DFT results

| Crystal | Space group | System | Theory | Remark | Substitution energy [eV] |
|---|---|---|---|---|---|
| orthorhombic SnGe5 | No. 25 | antimony replacing germanium (Sb_Ge) (site 4 of 7), 1 of 20 replaced | r²SCAN+SOC | - | 0.8 |
| rhombohedral Ti3Sc5N8 | No. 166 | tantalum replacing scandium (Ta_Sc) (site 3 of 3), 1 of 10 replaced | r²SCAN+SOC | doubtful: it includes the strain energy of another functional's geometry | 1.9 |
| AlB2-type HfB2 | P6/mmm | Cd substituting for Hf, 1 in 8 | HSE06 | - | 6.2 |
| hexagonal ZnCaGe | No. 194 | aluminum replacing zinc (Al_Zn), 1 of 8 replaced | r2SCAN | - | 0.4 |
| LaAu5Ga2Sn | P4/mmm | Zn substituting for Ga, 1 in 8 | MACE-MPA-0 (machine-learned potential) | - | 0.3 |
| Sn2GeSi11 | Cm | Ga substituting for Sn (site 1 of 2), 1 in 6 | HSE06 | doubtful: it includes the strain energy of another functional's geometry | -0.2 |
| cubic BiPdS | No. 198 | bromine replacing sulfur (Br_S), 1 of 8 replaced | HSE06 | - | 0.2 |
| L12 Pt3V | - | sodium replacing platinum (Na_Pt), 1 of 24 replaced | HSE06 | - | 1.9 |
| Y2S2Se | Immm | Cl substituting for S, 1 in 14 | r²SCAN+D3(BJ)-ATM | doubtful: it includes the strain energy of another functional's geometry | 0.5 |
| hexagonal ZnHgSTe | No. 186 | iodine replacing tellurium (I_Te), 1 of 8 replaced | PBEsol | - | 0.1 |
| hexagonal BiAgYb | No. 186 | arsenic replacing bismuth (As_Bi), 1 of 12 replaced | optB86b-vdW | doubtful: it includes the strain energy of another functional's geometry | -0.4 |
| PdCuF6 | R-3 | Ni substituting for Cu, 1 in 4 | vdW-DF-C09 | doubtful: it includes the strain energy of another functional's geometry | -1.1 |
| La3RhAl3Sn2 | P31m | Ge substituting for Sn, 1 in 6 | PBEsol | - | -0.2 |
| Na2MgC2O6 | R-3 | B substituting for C, 1 in 8 | PBEsol | - | -0.6 |
| NaVO2F2 | P21 | Ti substituting for V, 1 in 4 | r²SCAN+D3(BJ)-ATM | - | 0.3 |
| tetragonal GaBiO2S | No. 99 | tellurium replacing sulfur (Te_S), 1 of 6 replaced | r2SCAN | - | 1.7 |
| monoclinic Cu8YMg3 | No. 8 | silver replacing copper (Ag_Cu) (site 1 of 4), 1 of 24 replaced | HSE06 | doubtful: it includes the strain energy of another functional's geometry | 0.1 |
| rock-salt TiN | - | chromium replacing titanium (Cr_Ti), 1 of 16 replaced | PET-OMat-S (machine-learned potential) | - | 2.8 |
| L12 TaCo3 | Pm-3m | As substituting for Ta, 1 in 8 | MACE-MPA-0 (machine-learned potential) | - | 1.4 |
| rhombohedral VNbTaC2 | No. 160 | phosphorus replacing carbon (P_C) (next to 3 Ta and 3 V), 1 of 14 replaced | r2SCAN | - | 1.8 |
| rock-salt ZrN | Fm-3m | Pd substituting for Zr, 1 in 16 | MACE-MPA-0 (machine-learned potential) | - | 4.5 |
| orthorhombic FeTi3N | No. 63 | sulfur replacing nitrogen (S_N), 1 of 6 replaced | HSE06 | - | 1.9 |
| cubic Rh2Mg | No. 227 | indium replacing magnesium (In_Mg), 1 of 8 replaced | LAK | doubtful: it includes the strain energy of another functional's geometry | 0.2 |
| A15 Ti3Ir | Pm-3n | Ga substituting for Ti, 1 in 24 | HSE06 | - | -0.6 |